Crystal  Space group  Method  Result
Y8MgAg2  C2/m  r²SCAN  ⟨q_Bader⟩(Y) 0.98 e; ⟨q_Bader⟩(Mg) -2.25 e; ⟨q_Bader⟩(Ag) -2.80 e
LaRh2Ga  R-3m  r²SCAN  ⟨q_Bader⟩(La) 1.48 e; ⟨q_Bader⟩(Rh) -0.86 e; ⟨q_Bader⟩(Ga) 0.24 e
La₂Pt₄CuAl₃  P4̄m2  r²SCAN  ⟨q_Bader⟩(La) 1.64 e; ⟨q_Bader⟩(Pt) -2.18 e; ⟨q_Bader⟩(Cu) 0.02 e; ⟨q_Bader⟩(Al) 1.81 e
wolframite-type gallium tantalate  -  r²SCAN  ⟨q_Bader⟩(Ga) 2.06 e; ⟨q_Bader⟩(Ta) 3.03 e; ⟨q_Bader⟩(O) -1.27 e
YWN₃  C2/c  r²SCAN  ⟨q_Bader⟩(Y) 2.14 e; ⟨q_Bader⟩(W) 2.49 e; ⟨q_Bader⟩(N) -1.54 e
MgSn₄As₅  P3m1  r2SCAN+rVV10  ⟨q_Bader⟩(Mg) 1.59 e; ⟨q_Bader⟩(Sn) 0.71 e; ⟨q_Bader⟩(As) -0.88 e
C12H17NO4  P-1  r2SCAN+rVV10  ⟨q_Bader⟩(C) 0.16 e; ⟨q_Bader⟩(H) 0.07 e; ⟨q_Bader⟩(O) -0.84 e; ⟨q_Bader⟩(N) 0.30 e
YPd4Sn6  I-42m  r²SCAN  ⟨q_Bader⟩(Y) 1.73 e; ⟨q_Bader⟩(Pd) -0.80 e; ⟨q_Bader⟩(Sn) 0.25 e
LiTl3Te2S6  C2/m  r²SCAN  ⟨q_Bader⟩(Li) 0.91 e; ⟨q_Bader⟩(Tl) 0.60 e; ⟨q_Bader⟩(Te) 1.25 e; ⟨q_Bader⟩(S) -0.87 e
C₅H₆N₄O  P2₁/c  r2SCAN+rVV10  ⟨q_Bader⟩(C) 0.69 e; ⟨q_Bader⟩(H) 0.31 e; ⟨q_Bader⟩(O) -0.82 e; ⟨q_Bader⟩(N) -1.13 e
CH4O2N2  P212121  r2SCAN+rVV10  ⟨q_Bader⟩(C) 2.17 e; ⟨q_Bader⟩(H) 0.52 e; ⟨q_Bader⟩(O) -1.29 e; ⟨q_Bader⟩(N) -0.84 e
BaNbF₆  R3̄m  r²SCAN  ⟨q_Bader⟩(Ba) 1.78 e; ⟨q_Bader⟩(Nb) 2.71 e; ⟨q_Bader⟩(F) -0.75 e
Sr₅FeMo₄O₁₅  P1  r2SCAN+U  ⟨q_Bader⟩(Sr) 1.64 e; ⟨q_Bader⟩(Fe) 1.91 e; ⟨q_Bader⟩(Mo) 2.41 e; ⟨q_Bader⟩(O) -1.32 e
In(SeO4)F  C2/m  r²SCAN  ⟨q_Bader⟩(In) 2.18 e; ⟨q_Bader⟩(Se) 3.08 e; ⟨q_Bader⟩(O) -1.13 e; ⟨q_Bader⟩(F) -0.74 e
FeAl (iron monoaluminide)  Imma  r²SCAN  ⟨q_Bader⟩(Fe) -1.20 e; ⟨q_Bader⟩(Al) 1.20 e
C₁₀H₁₈N₂O₇Zn  P1̄  r2SCAN+rVV10  ⟨q_Bader⟩(N) -1.18 e; ⟨q_Bader⟩(H) 0.34 e; ⟨q_Bader⟩(Zn) 1.28 e; ⟨q_Bader⟩(C) 0.40 e; ⟨q_Bader⟩(O) -1.27 e